| compound | symmetry | system | theory | remark | result |
|---|---|---|---|---|---|
| (110) C49 ZrSi₂ surface | - | 14.3 Å film | DFT (PBEsol) | - | mean distance to the nearest neighbour 2.531 Å; distance between the film's outermost nuclei 13.12 Å; shortest distance between two atoms 2.384 Å |
| HfZrGe₂S₂ | P4mm | Ge-site Si (SiGe), 12.5% Si | WC | doubtful | density of states within about 0.4 eV of the Fermi level 0.194 states/eV per atom |
| rock-salt MgO | - | neutral H interstitial defect (Hᵢ), 32-atom cell, O-rich | SevenNet-l3i5 (machine-learned potential) | - | formation energy 3.4 eV |
| Li₁₆Nb₂N₈O | R3̄ | neutral Li vacancy (VLi) (next to 5 Li, 3 N and 1 O), 27-atom cell, from the pure elements | MACE-MPA-0 (machine-learned potential) | - | formation energy 1.3 eV |